DFT results

- MgB2GeN4 (I-42m), +1.2% uniaxial strain along [100]: rev-vdW-DF2 energy relative to the unstrained structure 0.836 meV per atom, uniaxial stress σ (positive in tension) 2.863 GPa
- Ca1 F6 Mn1 (R-3, rhombohedral), +1.5% (0001) biaxial strain, out-of-plane dimension fixed: SevenNet-l3i5 (machine-learned potential) energy relative to the unstrained structure 0.026 meV per atom, direction-averaged in-plane stress σip (positive for tension) 0.023 GPa
- RbCdCl3 (P63/mmc), -1.5% biaxial strain in the (10-10) plane: r2SCAN+D3(BJ)-ATM+SOC energy relative to the unstrained structure 1.690 meV per atom, direction-averaged in-plane stress σip (positive for tension) -0.660 GPa
- full-Heusler NbFe2Al, (110) in-plane biaxial strain of +1%: OFR2 energy relative to the unstrained structure 3.237 meV per atom, direction-averaged in-plane stress σip (positive for tension) 4.521 GPa
- Si5 Sn1 (I-4m2, tetragonal), uniaxial strain ∥ [110]: +1.2%: PET-OMAD-S (machine-learned potential) energy relative to the unstrained structure 0.773 meV per atom, uniaxial stress σ (positive in tension) 0.939 GPa
- Hf2CN4 (P-3m1), -1% uniaxial strain along [0001]: r2SCAN energy relative to the unstrained structure 1.158 meV per atom, uniaxial stress σ (positive in tension) -2.886 GPa
- delafossite YCuO2 (R-3m, rhombohedral), (0001) in-plane biaxial strain of +2.4%: WC energy relative to the unstrained structure 9.952 meV per atom, direction-averaged in-plane stress σip (positive for tension) 4.299 GPa
- LT-TiPtGe, (110) in-plane biaxial strain of -3%: mBEEF energy relative to the unstrained structure 28.08 meV per atom, direction-averaged in-plane stress σip (positive for tension) -10.34 GPa
- Mg2AgZn2Hg (C2/m), +1.5% biaxial strain in the (001) plane: BEEF-vdW (remark: doubtful) energy relative to the unstrained structure 3.093 meV per atom
- L12 VPd3, uniaxial strain ∥ [111]: +2.25%: HISS (remark: not the ground state; doubtful) energy relative to the unstrained structure 13.14 meV per atom, uniaxial stress σ (positive in tension) 3.157 GPa
- wurtzite AlN (P63mc, hexagonal), (10-10) in-plane biaxial strain of -1.2%: r2SCAN energy relative to the unstrained structure 4.288 meV per atom, direction-averaged in-plane stress σip (positive for tension) -5.298 GPa
- S1 Se1 Zr1 (P3m1, trigonal), (0001) in-plane biaxial strain of +1%: PET-MAD-S 1.6+D3(BJ) (machine-learned potential) energy relative to the unstrained structure 2.302 meV per atom, direction-averaged in-plane stress σip (positive for tension) 1.483 GPa